Within DFT (PBEsol), TaP [I41md] (-1.6% uniaxial strain along [100]) is found to have an elastic strain energy of 3.356 meV per atom and a σ_uniaxial (tensile > 0) of -4.408 GPa.

HfTiO₄ (hafnium titanate) [Cm, No. 8] (+1% biaxial strain in the (010) plane) was studied in MACE-MPA-0 (machine-learned potential), where its elastic strain energy equals 2.314 meV per atom and its average of the two in-plane principal stresses (tension taken as positive) equals 2.670 GPa.

Within DFT (PBE), a two-dimensional crystal of MoTe₂ (molybdenum ditelluride) (+3% biaxial strain in its plane) is found to have an elastic strain energy of 21.25 meV per atom and an average in-plane stress σ_2D (+ tensile, − compressive) of 2.855 N/m.

Within PBE+rVV10L, wurtzite zinc selenide [P6₃mc, No. 186] (-1% biaxial strain in the (0001) plane) (remark: doubtful: it includes the strain energy of another functional's geometry) is found to have an elastic strain energy of 6.928 meV per atom.

Sn₃Ge₄Si₃ [Cm, No. 8] (-2% biaxial strain in the (001) plane) was studied in GFN1-xTB (tight binding), where its elastic strain energy equals 6.719 meV per atom and its average of the two in-plane principal stresses (tension taken as positive) equals -1.968 GPa.

cubic Laves phase MgZn₂ (-1% biaxial strain in the (001) plane) was studied in PET-OMAD-S (machine-learned potential), where its elastic strain energy equals 1.035 meV per atom and its average of the two in-plane principal stresses (tension taken as positive) equals -1.050 GPa.

Within PET-OMat-S (machine-learned potential), SnSiO₄ [P2, No. 3] (-1% uniaxial strain along [010]) is found to have an elastic strain energy of 0.187 meV per atom and a σ_uniaxial (tensile > 0) of -0.455 GPa.

fluorite magnesium fluoride (-3% uniaxial strain along [110]) was studied in vdW-DF-cx, where its elastic strain energy equals 1.793 meV per atom and its σ_uniaxial (tensile > 0) equals -1.889 GPa.

Ga₆P₅As [P4̄m2, No. 115] (+1% uniaxial strain along [100]) was studied in PET-MAD-S 1.6 (machine-learned potential), where its elastic strain energy equals 0.731 meV per atom and its σ_uniaxial (tensile > 0) equals 1.172 GPa.

Within WC, Li₂AgHF₂ [P3̄m1, No. 164] (+1.5% biaxial strain in the (0001) plane) is found to have an elastic strain energy of 1.591 meV per atom and an average of the two in-plane principal stresses (tension taken as positive) of 1.600 GPa.

Within PET-MAD-S 1.6 (machine-learned potential), Pb₄Se₃Te [C2/m, No. 12] (+1.5% biaxial strain in the (100) plane, other dimensions held) is found to have an elastic strain energy of 4.042 meV per atom and an average of the two in-plane principal stresses (tension taken as positive) of 1.358 GPa.

CuGaAsBr [I2₁2₁2₁, No. 24] (-0.75% uniaxial strain along [100]) was studied in PET-OMAD-S+D3(BJ) (machine-learned potential), where its elastic strain energy equals 0.141 meV per atom and its σ_uniaxial (tensile > 0) equals -0.274 GPa.

Within DFT (PBEsol), Zn2SSe [R3m] (+1.6% uniaxial strain along [0001], other dimensions held) is found to have an elastic strain energy of 1.874 meV per atom and a σ_uniaxial (tensile > 0) of 2.021 GPa.

Within MACE-MPA-0 (machine-learned potential), IrNi₇Ge₂Si₆ [Pm, No. 6] (+3% biaxial strain in the (001) plane) is found to have an elastic strain energy of 14.79 meV per atom and an average of the two in-plane principal stresses (tension taken as positive) of 5.900 GPa.

Within DFT-LDA, a two-dimensional crystal of MgZnPI (+1% uniaxial strain in its plane, at right angles to a shortest lattice vector) is found to have an elastic strain energy of 0.608 meV per atom and a uniaxial stress (tension positive) of 0.602 N/m.

tetradymite-type Sb₂SeTe₂ (+2.25% uniaxial strain along [11-20], other dimensions held) was studied in PBE+D3(BJ), where its elastic strain energy equals 3.809 meV per atom and its σ_uniaxial (tensile > 0) equals 1.794 GPa.

Nb₂AsP [Imm2, No. 44] (+2% uniaxial strain along [001]) was studied in SevenNet-0 (machine-learned potential), where its elastic strain energy equals 2.454 meV per atom and its σ_uniaxial (tensile > 0) equals 2.235 GPa.

BaCu2S2 [I4/mmm] (-2% uniaxial strain along [100]) was studied in DFT (PBEsol), where its elastic strain energy equals 2.986 meV per atom and its σ_uniaxial (tensile > 0) equals -2.527 GPa.

Within DFT (PBEsol), BaCaTi₂O₆ [P4/mmm, No. 123] (+1.5% biaxial strain in the (001) plane, other dimensions held) is found to have an elastic strain energy of 7.150 meV per atom and an average of the two in-plane principal stresses (tension taken as positive) of 6.156 GPa.

ZnGa6SiN8 [P-42m] (+3.6% shear strain between [110] and [001]) was studied in GFN1-xTB (tight binding), where its elastic strain energy equals 3.060 meV per atom and its tangential stress equals 2.134 GPa.

Within MACE-MPA-0 (machine-learned potential), SnGe₅N₈ [R3̄m, No. 166] (-0.8% biaxial strain in the (11-20) plane) is found to have an elastic strain energy of 1.831 meV per atom and an average of the two in-plane principal stresses (tension taken as positive) of -3.436 GPa.

Within Stillinger-Weber (force field), Cd₃STe₂ [Cm, No. 8] (+2.4% biaxial strain in the (001) plane) is found to have an elastic strain energy of 9.761 meV per atom and an average of the two in-plane principal stresses (tension taken as positive) of 2.074 GPa.

Within r2SCAN meta-GGA, CdZn₇S₈ [P3m1, No. 156] (+3.6% shear strain between [0001] and [1-100]) is found to have an elastic strain energy of 2.157 meV per atom and a tangential stress of 0.945 GPa.

TiTaSiGe [Pmmm, No. 47] (-1.5% biaxial strain in the (001) plane) was studied in DFT (PBEsol), where its elastic strain energy equals 4.786 meV per atom and its average of the two in-plane principal stresses (tension taken as positive) equals -3.016 GPa.

A sheet of ZrMoSe4 (+0.5% uniaxial strain in its plane, at right angles to a shortest lattice vector) was studied in GFN1-xTB (tight binding), where its elastic strain energy equals 0.082 meV per atom and its uniaxial stress (tension positive) equals 0.246 N/m.

Within PET-OMat-S (machine-learned potential), BaMnPbBi [Imm2, No. 44] (+3.6% uniaxial strain along [001], other dimensions held) (remark: doubtful: it relaxed to a cell whose proportions differ from the given one's by over 8%) is found to have an elastic strain energy of 3.996 meV per atom and a σ_uniaxial (tensile > 0) of 1.054 GPa.

TaNbP2 [Pc] (+1.5% biaxial strain in the (001) plane, other dimensions held) was studied in DFT (PBEsol), where its elastic strain energy equals 10.96 meV per atom and its average of the two in-plane principal stresses (tension taken as positive) equals 7.528 GPa.

Fe₄CoPt₂Ni [Cm, No. 8] (-2.25% biaxial strain in the (001) plane, other dimensions held) was studied in PET-OMat-S (machine-learned potential), where its elastic strain energy equals 11.09 meV per atom and its average of the two in-plane principal stresses (tension taken as positive) equals -3.550 GPa.

Cd2AsCl [P3m1] (-3.6% biaxial strain in the (0001) plane, other dimensions held) was studied in CHGNet 0.3.0 (machine-learned potential), where its elastic strain energy equals 15.72 meV per atom and its average of the two in-plane principal stresses (tension taken as positive) equals -2.114 GPa.

Sr₃VMnO₈ [R3m, No. 160] (+3% biaxial strain in the (0001) plane, other dimensions held) was studied in PET-OMat-S (machine-learned potential), where its elastic strain energy equals 11.79 meV per atom and its average of the two in-plane principal stresses (tension taken as positive) equals 4.080 GPa.

Na₅Cl₃I₂ [C2/m, No. 12] (-1% biaxial strain in the (001) plane) was studied in PET-OMAD-S (machine-learned potential), where its elastic strain energy equals 0.690 meV per atom and its average of the two in-plane principal stresses (tension taken as positive) equals -0.391 GPa.

Sn₂TiTaO₆ [Pmm2, No. 25] (+2% biaxial strain in the (001) plane, other dimensions held) was studied in SevenNet-l3i5 (machine-learned potential), where its elastic strain energy equals 9.806 meV per atom and its average of the two in-plane principal stresses (tension taken as positive) equals 5.525 GPa.